Calculated properties

Mg2La8SrBa (I4/mmm)
functional: r2SCAN
mass density: 4.991 g/cm3
nearest-neighbor distance averaged over all atoms: 3.602 Å
length of lattice vector a: 5.449 Å
lattice parameter c: 31.04 Å
Sr–neighbour distance averaged over the 12 closest atoms: 4.059 Å
Ba–neighbour distance averaged over the 12 closest atoms: 4.059 Å

Al4InAsP4 (Imm2)
functional: HSE06
mass density: 3.207 g/cm3
nearest-neighbor distance averaged over all atoms: 2.395 Å
length of lattice vector a: 3.945 Å
lattice parameter b: 19.82 Å
lattice parameter c: 5.583 Å
P–neighbour distance averaged over the 4 closest atoms: 2.402 Å

HfZrW2Ag2 (Imma)
functional: r2SCAN
mass density: 13.07 g/cm3
nearest-neighbor distance averaged over all atoms: 2.822 Å
length of lattice vector a: 4.676 Å
lattice parameter b: 4.677 Å
lattice parameter c: 19.82 Å
Hf–neighbour distance averaged over the 14 closest atoms: 3.065 Å

Ti4WNbSi2C8 (Pm)
functional: r2SCAN
mass density: 5.162 g/cm3
nearest-neighbor distance averaged over all atoms: 1.961 Å
length of lattice vector a: 5.790 Å
lattice parameter b: 3.256 Å
lattice parameter c: 10.59 Å
cell angle beta (conventional cell): 91.31 deg

Ta4VMo (I4/mmm)
functional: r2SCAN
mass density: 14.31 g/cm3
nearest-neighbor distance averaged over all atoms: 2.765 Å
length of lattice vector a: 4.555 Å
lattice parameter c: 19.48 Å
Mo–neighbour distance averaged over the 8 closest atoms: 2.764 Å
V–neighbour distance averaged over the 8 closest atoms: 2.764 Å

U3WN8 (Pm-3m)
functional: r2SCAN
mass density: 12.12 g/cm3
nearest-neighbor distance averaged over all atoms: 2.202 Å
length of lattice vector a: 5.172 Å
U–neighbour distance averaged over the 8 closest atoms: 2.259 Å
W–neighbour distance averaged over the 8 closest atoms: 2.182 Å

InGa5Sb3BiAs2 (Pm)
functional: r2SCAN
mass density: 5.832 g/cm3
nearest-neighbor distance averaged over all atoms: 2.574 Å
length of lattice vector a: 6.052 Å
lattice parameter b: 4.300 Å
lattice parameter c: 12.99 Å
cell angle beta (conventional cell): 90.09 deg

Sr2Te5Se (Cmm2)
functional: HSE06
mass density: 5.720 g/cm3
nearest-neighbor distance averaged over all atoms: 2.886 Å
length of lattice vector a: 10.95 Å
lattice parameter b: 11.05 Å
lattice parameter c: 4.279 Å
average nearest-neighbor distance for tellurium atoms: 2.699 Å

GaSi2GeC3N (Pm)
functional: HSE06
mass density: 4.746 g/cm3
nearest-neighbor distance averaged over all atoms: 1.874 Å
length of lattice vector a: 5.124 Å
lattice parameter b: 3.127 Å
lattice parameter c: 5.428 Å
cell angle beta (conventional cell): 90.27 deg

AgBS2 (I-42d)
functional: r2SCAN
mass density: 4.712 g/cm3
nearest-neighbor distance averaged over all atoms: 2.100 Å
length of lattice vector a: 5.491 Å
lattice parameter c: 8.545 Å
Ag–neighbour distance averaged over the 4 closest atoms: 2.550 Å

AuAgY2Ba2Te6 (Amm2)
functional: r2SCAN
mass density: 6.473 g/cm3
nearest-neighbor distance averaged over all atoms: 2.954 Å
length of lattice vector a: 11.50 Å
lattice parameter b: 4.505 Å
lattice parameter c: 15.09 Å
Ag–neighbour distance averaged over the 4 closest atoms: 2.801 Å

Ta7Ag (Im-3m)
functional: r2SCAN
mass density: 16.00 g/cm3
nearest-neighbor distance averaged over all atoms: 2.850 Å
length of lattice vector a: 6.583 Å
Ta–neighbour distance averaged over the 8 closest atoms: 2.850 Å
Ag–neighbour distance averaged over the 8 closest atoms: 2.850 Å

AgCdCa2 (P4/mmm)
functional: r2SCAN
mass density: 4.718 g/cm3
nearest-neighbor distance averaged over all atoms: 3.250 Å
Ag–neighbour distance averaged over the 8 closest atoms: 3.250 Å
Cd–neighbour distance averaged over the 8 closest atoms: 3.250 Å

Cs2Rb2KNaAs2 (P3m1)
functional: HSE06
mass density: 3.294 g/cm3
nearest-neighbor distance averaged over all atoms: 3.528 Å
length of lattice vector a: 5.722 Å
lattice parameter c: 11.53 Å
Rb–neighbour distance averaged over the 11 closest atoms: 3.815 Å
Cs–neighbour distance averaged over the 11 closest atoms: 3.830 Å

HfGe6C7 (Imm2)
functional: r2SCAN
mass density: 6.619 g/cm3
nearest-neighbor distance averaged over all atoms: 1.989 Å
length of lattice vector a: 3.272 Å
lattice parameter b: 23.20 Å
lattice parameter c: 4.617 Å
Ge–neighbour distance averaged over the 4 closest atoms: 1.991 Å

Sn3HfTe4 (I4mm)
functional: r²SCAN+rVV10
mass density: 7.104 g/cm3
nearest-neighbor distance averaged over all atoms: 2.989 Å
length of lattice vector a: 6.076 Å
lattice parameter c: 13.23 Å
Hf–neighbour distance averaged over the 9 closest atoms: 3.434 Å
Sn–neighbour distance averaged over the 9 closest atoms: 3.537 Å

AlSr2GeAs (P21/m)
functional: r2SCAN
mass density: 3.896 g/cm3
nearest-neighbor distance averaged over all atoms: 2.665 Å
length of lattice vector a: 7.670 Å
lattice parameter b: 4.284 Å
lattice parameter c: 9.509 Å
cell angle beta (conventional cell): 107.3 deg

Hf2ZnO5 (Cmcm)
functional: r2SCAN
mass density: 7.870 g/cm3
nearest-neighbor distance averaged over all atoms: 2.004 Å
length of lattice vector a: 3.936 Å
lattice parameter b: 10.27 Å
lattice parameter c: 10.49 Å
Zn–neighbour distance averaged over the 6 closest atoms: 2.189 Å

CdBeMgSe3 (Cc)
functional: HSE06
mass density: 4.512 g/cm3
nearest-neighbor distance averaged over all atoms: 2.362 Å
length of lattice vector a: 6.980 Å
lattice parameter b: 12.29 Å
lattice parameter c: 6.899 Å
cell angle beta (conventional cell): 107.9 deg

ordered Cu4Sn0.5Ge0.5 (P422)
functional: r2SCAN
mass density: 8.266 g/cm3
nearest-neighbor distance averaged over all atoms: 2.432 Å
length of lattice vector a: 4.880 Å
lattice parameter c: 5.902 Å
Ge–neighbour distance averaged over the 8 closest atoms: 2.581 Å
Sn–neighbour distance averaged over the 8 closest atoms: 2.633 Å

AlInAu2Te4 (I-42m)
functional: r2SCAN
mass density: 6.854 g/cm3
nearest-neighbor distance averaged over all atoms: 2.700 Å
length of lattice vector a: 6.312 Å
lattice parameter c: 12.72 Å
Au–neighbour distance averaged over the 4 closest atoms: 2.731 Å

HfZr2TiS2O6 (C2)
functional: HSE06
mass density: 4.750 g/cm3
nearest-neighbor distance averaged over all atoms: 2.012 Å
length of lattice vector a: 6.322 Å
lattice parameter b: 10.31 Å
lattice parameter c: 6.287 Å
cell angle beta (conventional cell): 103.8 deg

Pt5Ru (Amm2)
functional: r2SCAN
mass density: 19.76 g/cm3
nearest-neighbor distance averaged over all atoms: 2.708 Å
length of lattice vector a: 4.629 Å
lattice parameter b: 2.735 Å
lattice parameter c: 14.29 Å
Pt–neighbour distance averaged over the 12 closest atoms: 2.777 Å

IrTa3 (Pm-3n)
functional: r2SCAN
mass density: 17.92 g/cm3
nearest-neighbor distance averaged over all atoms: 2.649 Å
length of lattice vector a: 5.146 Å
Ta–neighbour distance averaged over the 14 closest atoms: 2.990 Å

C3Sn3Si2 (Cm)
functional: r2SCAN
mass density: 5.550 g/cm3
nearest-neighbor distance averaged over all atoms: 2.076 Å
length of lattice vector a: 7.326 Å
lattice parameter b: 7.224 Å
lattice parameter c: 6.173 Å
cell angle beta (conventional cell): 124.8 deg

Ni6CdSrO8 (Pm-3)
functional: r2SCAN
mass density: 6.881 g/cm3
nearest-neighbor distance averaged over all atoms: 1.990 Å
length of lattice vector a: 5.475 Å
Cd–neighbour distance averaged over the 8 closest atoms: 2.325 Å
Sr–neighbour distance averaged over the 8 closest atoms: 2.417 Å

AgScKFrCl6 (F-43m)
functional: HSE06
mass density: 3.600 g/cm3
nearest-neighbor distance averaged over all atoms: 2.764 Å
length of lattice vector a: 10.50 Å
Fr–neighbour distance averaged over the 12 closest atoms: 3.715 Å
K–neighbour distance averaged over the 12 closest atoms: 3.715 Å

Ca3AuIn3SiGe (P-6)
functional: r2SCAN
mass density: 6.028 g/cm3
nearest-neighbor distance averaged over all atoms: 2.896 Å
length of lattice vector a: 7.346 Å
lattice parameter c: 4.494 Å
Ge–neighbour distance averaged over the 9 closest atoms: 3.039 Å
Si–neighbour distance averaged over the 9 closest atoms: 3.027 Å

YKSiSe4 (P21)
functional: HSE06
mass density: 3.919 g/cm3
nearest-neighbor distance averaged over all atoms: 2.508 Å
length of lattice vector a: 6.686 Å
lattice parameter b: 6.951 Å
lattice parameter c: 9.023 Å
cell angle beta (conventional cell): 107.5 deg

SnGe2SiSe4S4 (P2)
functional: HSE06
mass density: 3.721 g/cm3
nearest-neighbor distance averaged over all atoms: 2.252 Å
length of lattice vector a: 5.783 Å
lattice parameter b: 9.425 Å
lattice parameter c: 6.027 Å
cell angle beta (conventional cell): 90.24 deg

Nb2TiZr3Sc2C8 (C2/m)
functional: r2SCAN
mass density: 5.983 g/cm3
nearest-neighbor distance averaged over all atoms: 2.270 Å
length of lattice vector a: 11.19 Å
lattice parameter b: 6.492 Å
lattice parameter c: 6.486 Å
cell angle beta (conventional cell): 125.2 deg

Hg4BeTe5 (I-4)
functional: HSE06
mass density: 7.479 g/cm3
nearest-neighbor distance averaged over all atoms: 2.644 Å
length of lattice vector a: 10.05 Å
lattice parameter c: 6.376 Å
Hg–neighbour distance averaged over the 4 closest atoms: 2.839 Å